[LAK on r2SCAN geometries] InGaZnO4 in a low-density amorphous state at 5.24 g/cm³, O atom (bonded to 1 In and 2 Zn; to 2 In and 2 Zn without the defect; 3.22 Å from the defect) at an O vacancy (charge 0; the missing O was bonded to 3 In and 1 Zn; nearest metals In at 1.5 Å, In at 2.0 Å, Zn at 2.8 Å, In at 2.8 Å and In at 3.3 Å) (remark: such values missed their lab check; a learned potential made the glass): nuclear quadrupole coupling constant C_Q of ¹⁷O = 4.25 MHz